NiRuAl<sub>2</sub> (Fm-3m, cubic), (331)-oriented surface, no spin | r2SCAN | work function Φ: 4.75 eV
IrTa<sub>3</sub>O<sub>9</sub> (P6<sub>3</sub>22, hexagonal) | r2SCAN | ρ: 8.87 g cm⁻³ | energy relative to competing phases: 224 meV atom⁻¹ | E<sub>coh</sub>: 6.79 eV atom⁻¹
AuCa4Te3 (#221) | r2SCAN | magnetic moment per atom: 0.12 Bohr magnetons per atom
BeTaBO<sub>5</sub> (P2<sub>1</sub>/c, monoclinic) | r2SCAN | G: 111 GPa | modulus of elasticity: 281 GPa
LaMgVO<sub>5</sub> (P2<sub>1</sub>/c, monoclinic) | r2SCAN+U | magnetic moment per atom: 0.00 Bohr magnetons per atom
ScBe<sub>2</sub>C<sub>2</sub> (P-3m1, trigonal) | phonons alone in r2SCAN, at 300 K | r2SCAN electron mean free path at 300 K: 9.7 nm
Pt<sub>7</sub>I<sub>8</sub>Br<sub>6</sub> (Cmce, orthorhombic) | HSE06 | calculated minimum direct band gap: 0.52 eV | calculated energy gap including spin-orbit interaction: 0.47 eV
W<sub>2</sub>Si<sub>3</sub>O<sub>12</sub> (Pbcn, orthorhombic) | r2SCAN | maximum zone-center phonon frequency without the nonanalytic correction: 1203 cm-1 | strongest IR line intensity at 770–1250 cm⁻¹ normalized to the sum over the entire spectrum: 22 % | IR intensity of the strongest mode between 770 and 1250 cm⁻¹: 6329 km/mol per formula unit | total IR intensity per unit volume between 770 and 1250 cm⁻¹: 90.98 km/mol per Å³ | ν of the strongest IR band within 770–1250 cm⁻¹: 893 cm-1
Sc<sub>4</sub>As<sub>3</sub>S (Cmmm, orthorhombic) | r2SCAN | B<sub>0</sub>: 95 GPa
beta-lead tellurite | G0W0 with spin-orbit coupling | calculated band-gap energy: 4.20 eV
CuAu<sub>3</sub>Ga<sub>3</sub>AlTe<sub>8</sub> (P-4, tetragonal) | r2SCAN+rVV10 | magnetic moment per atom: 0.00 Bohr magnetons per atom
TlVTeO6 (Ima2) | r2SCAN+U | B<sub>0</sub>: 90 GPa